First-principles data

Compound & Space group & Case & Functional & Remark & Result \\
\hline
Cs$_{2}$NaVO$_{4}$(010) surface & P2$_{1}$/m, no. 11 & 9.2 Å slab & vdW-DF-cx & - & E$_{vac}$ − E$_{CBM}$ 1.17 eV \\
Cu8P & I4/mmm & - & LDA & - & calculated electronic band gap 0.00 eV \\
CsCrSe$_{2}$ & R$\bar{3}$m, no. 166 & - & PBEsol & - & incompressibility 49 GPa \\
ZrIrP(100) surface & Pnma, no. 62 & 16.2 Å slab & optB88-vdW & doubtful: it includes the strain energy of another functional's geometry & surface energy per unit area 2.77 J/m² \\
B2CS & I-42d & Zn substituting for B, 1 in 32 & r2SCAN+rVV10 & doubtful: the cell isn't fully relaxed & calculated widest band gap in the vicinity of the Fermi level 1.327 eV; calculated energy gap between occupied and unoccupied states 0.000 eV \\
ordered PtS$_{0.5}$Se$_{1.5}$ & - & nanosheet & PBEsol & - & E$_{vac}$ − E$_{CBM}$ 4.39 eV \\
ordered Sr$_{4}$Te$_{2.5}$Se$_{0.5}$ & C2/m, no. 12 & - & HSE06 & - & calculated electronic band gap 0.00 eV \\
AlB2-type TaB$_{2}$ & - & Al$_{Ta}$ defect, dopant: Al, 25% & rev-vdW-DF2 & - & near-Fermi-level density of states (DOS, window half-width ≈ 0.4 eV) 0.274 states/eV per atom \\